Simulation summary

compound & space group & functional & result \\
\hline
monoclinic Ag3 Sb1 Te4 & C2/m & PET-MAD-S 1.6 (machine-learned potential) & GH 12.07 GPa; Young's modulus (Voigt–Reuss–Hill average) 33.02 GPa; ν_VRH 0.368; polycrystalline longitudinal sound velocity 2.811 km s⁻¹; polycrystalline transverse sound velocity 1.286 km s⁻¹; elastic Debye temperature θD 143.5 K \\
hexagonal Al1 Ga1 Mg4 O7 & P6_3/mmc & SevenNet-0 (machine-learned potential) & GH 47.63 GPa; Young's modulus (Voigt–Reuss–Hill average) 128.5 GPa; elastic stiffness coefficient c11 204.7 GPa; elastic stiffness coefficient c12 140.6 GPa; elastic stiffness coefficient c13 81.20 GPa; elastic stiffness coefficient c33 258.1 GPa \\
orthorhombic Cu2 S2 Sn1 Te1 & Imm2 & WC & GH 22.18 GPa; Young's modulus (Voigt–Reuss–Hill average) 59.78 GPa; ν_VRH 0.347; polycrystalline longitudinal sound velocity 4.196 km s⁻¹; polycrystalline transverse sound velocity 2.030 km s⁻¹; elastic Debye temperature θD 240.6 K \\
monoclinic C1 Co1 Mn1 Si2 Y2 & Cm & SevenNet-0 (machine-learned potential) & GH 49.05 GPa; Young's modulus (Voigt–Reuss–Hill average) 129.6 GPa; ν_VRH 0.321; polycrystalline longitudinal sound velocity 5.884 km s⁻¹; polycrystalline transverse sound velocity 3.020 km s⁻¹; elastic Debye temperature θD 400.7 K \\